WC run on GaB2As3 (space group P3m1) finished: density of states N(E) averaged over approximately EF ± 0.4 eV = 0.098 states/eV per atom
GGA-PBEsol run on (100)-oriented tetragonal Al4GaP5 surface (space group #82), film 8.6 angstroms in thickness finished: electron affinity = 4.91 eV
PET-OMat-S (machine-learned potential) run on trigonal CdCl6PbSn (space group #149) finished: GH = 9.76 GPa, Young's modulus E in the Hill approximation = 26.66 GPa, Γ-point frequency of the computational cell's topmost phonon branch = 231.0 cm⁻¹, alloy formation enthalpy from the P-31m parent compounds CdSn2Cl6 and CdPb2Cl6 = -0.095 meV atom⁻¹, ν (Hill average) = 0.366, speed of sound (longitudinal, polycrystalline) = 3.373 km s⁻¹
PBE+D3(BJ) run on Ga2TeSe (space group P-6m2), neutral Ga-on-Te antisite, 32-atom cell (remark: doubtful: the moment doesn't fit the electron count, so bands are partly filled on this k-mesh) finished: M_tot per cell = 0.676 μ_B, largest local magnetic moment (spin contribution) = 0.091 μ_B
GGA-PBEsol run on MgIn (space group P4/mmm), (110) surface, 9.3 Å film finished: density of states N(E) averaged over approximately EF ± 0.2 eV = 0.455 states/eV per atom
mBJ run on orthorhombic HfO4Zr (space group #31), Sc-for-Zr substitution (Sc_Zr), 1 out of 4 finished: calculated largest energy gap near the Fermi level = 4.415 eV, calculated energy gap between occupied and unoccupied states = 0.000 eV
MACE-MPA-0 (machine-learned potential) run on Sn3SiGe8 (space group P31m) finished: speed of sound (longitudinal, polycrystalline) = 4.494 km s⁻¹, transverse wave speed cT in a polycrystalline solid = 2.464 km s⁻¹, θD from elastic constants = 276.3 K
GGA-PBE run on Ga2NAs (space group R3m), (11-20) surface, 5.4 Å film finished: electron affinity = 4.53 eV